Calculated properties

Within PBE, CdGeFe4O8 (space group F-43m) (remark: doubtful: the cell and its end members may not have kept one structure) is found to have a mixing enthalpy with respect to Fd-3m GeFe2O4 and Fd-3m CdFe2O4 of 14.41 meV per atom.